When MnGe3Te4 [R-3m] is calculated with HSE12, the calculated band gap is 0.48 eV.
When Cs3NbO4 [Imm2, #44] (-0.75% biaxial strain in the (001) plane) is calculated with PBEsol, the volume per atom is 25.2 A^3/atom.
We ran HSE06+D3(BJ) on PdNb2Se6 [C2/m] (-1% biaxial strain in the (100) plane) and found that its DOS near E_F (about ±0.2 eV) is 0.118 states/eV per atom.
When Li3CrO8 [I-42m, #121] is calculated with PBEsol+SOC, the magnetization M is 0.08 μB/atom.
We ran PET-MAD-S 1.6+D3(BJ) (machine-learned potential) on Bi4In4Se8TeS3 [Pm, #6] and found that its E_form is -0.55 eV atom⁻¹.
We ran HSE06 on Mn3N [P6322, #182] and found that its magnetization M is 2.24 μB/atom.
We ran rev-vdW-DF2 on BiSF [P3m1, #156] and found that its strong-absorption edge at α = 10 × 10⁴ cm⁻¹ is 2.418 eV, its reflectance R at λ = 589 nm is 30.86 %, its RI at 589 nm is 3.487, its k (589 nm) is 0.206, its RI at 193 nm is 1.006 and its k (193 nm) is 2.341.
We ran LDA on PbGeBr4 [P2/m] and found that its volume per atom is 29.6 A^3/atom.
We ran HSE06 on LaAg3Sb2 [P-3m1] (+3.38% shear strain between [1-100] and [11-20]) (remark: doubtful: the gap is so narrow that the bands may be crossed or inverted) and found that its calculated band gap is 0.05 eV.
We ran rev-vdW-DF2 on HfNbSe2Te2 [C2/m, #12] (-1% biaxial strain in the (100) plane) and found that its DOS near E_F (about ±0.2 eV) is 0.491 states/eV per atom, its E_strained − E_unstrained is 1.937 meV/atom and its half-trace of the in-plane stress tensor (compression negative) is -1.150 GPa.
When As (arsenic) [P42/mnm, #136] is calculated with rev-vdW-DF2, the DOS near E_F (about ±0.2 eV) is 0.502 states/eV per atom and the average Fermi velocity is 7.006 10⁵ m/s.
When ZrTiCo2 [Fm-3m, #225] is calculated with LDA, the magnetization M is 0.00 μB/atom.
We ran r2SCAN on Lu3NiGa2Mg3 [P-62m, #189] and found that its volume per atom is 20.5 A^3/atom.
We ran r2SCAN+rVV10 on SnAt2 [R-3m] and found that its E_form is -0.63 eV atom⁻¹.
When Ni9ZnBi2 [P4/mmm, #123] is calculated with HSE06, the calculated band gap is 0.00 eV.
When Hf6Bi2P [P-62m, #189] is calculated with PBEsol, the E_form is -0.49 eV atom⁻¹.
We ran PET-OMat-S (machine-learned potential) on Ta2O5 (tantalum(V) oxide) [C2/m, #12] (+4.5% shear strain between [001] and [010]) and found that its E_strained − E_unstrained is 2.689 meV/atom and its shearing stress is 1.022 GPa.
We ran r2SCAN on TiRu [Imma, #74] and found that its mass density is 8.450 g/cm³, its average distance from each atom to its closest neighbor is 2.607 Å, its cell length a is 3.083 Å, its b is 4.204 Å, its length of lattice vector c is 9.032 Å and its ⟨d_NN⟩ (Ti site, 8-fold coordination) is 2.672 Å.
We ran LDA on scheelite hafnium germanate and found that its calculated direct band gap is 4.307 eV.
We ran HSE12s on Pt2Cu3 [R-3m, #166] (on the lattice of Co2Cu3) and found that its DOS near E_F (about ±0.2 eV) is 0.273 states/eV per atom.
When CoPtGeSi [Pmc21, #26] is calculated with PET-OMat-S (machine-learned potential), the Hill-averaged shear modulus G_H is 75.40 GPa, the E_VRH is 196.7 GPa, the Voigt-Reuss-Hill Poisson ratio ν_VRH is 0.304, the v_L (polycrystal) is 5.078 km s⁻¹, the transverse acoustic velocity v_T in polycrystalline form is 2.694 km s⁻¹ and the Debye temperature (elastic) is 370.4 K.
We ran HSE06 on SmInTeSe [R3m] and found that its largest on-site spin moment is 5.519 Bohr magnetons.
We ran r2SCAN on HfVO4 [I41md, #109] (+1% uniaxial strain along [100]) and found that its DOS near E_F (about ±0.4 eV) is 0.248 states/eV per atom, its electron spin polarization in an energy window around E_F is 99.95 %, its largest on-site spin moment is 1.045 Bohr magnetons, its E_strained − E_unstrained is 1.313 meV/atom and its uniaxial stress (tension positive) is 4.124 GPa.
We ran PBEsol on a two-dimensional structure of As4S3Te3 (-3% biaxial strain in its plane) (remark: doubtful) and found that its hole effective mass (harmonic mean over directions) is 0.308 mₑ.